r2SCAN meta-GGA run on cubic GaFeMnCr [F-43m, cubic] finished: interband ε2 (0.5 eV) = 38, interband ε2 (0.75 eV) = 45, interband ε2 (1 eV) = 29, interband ε2 (1.25 eV) = 12, interband ε2 (1.5 eV) = 10, interband ε2 (2 eV) = 16
r2SCAN+U shifted to the HSE06 gap run on monoclinic Ti2Mn2BiSr3O12 [C2/m, monoclinic] finished: refractive index at 589 nm (at 33° from a) = 3.32, refractive index at 589 nm (at 54° from c) = 2.60, refractive index at 589 nm (along b) = 2.62